Simulation summary

AlInSb2 [#156], neutral indium vacancy (site 1 of 3), simulation box of 36 atoms by r²SCAN (remark: doubtful: the moment doesn't fit the electron count, so bands are partly filled on this k-mesh) => net spin moment of the cell 0.554 μB, largest spin moment on one atom 0.053 μB
FeSb3 [Im-3], Cu substituting for Fe, 1 in 8 by SevenNet-0 (machine-learned potential) => substitution energy 0.45 eV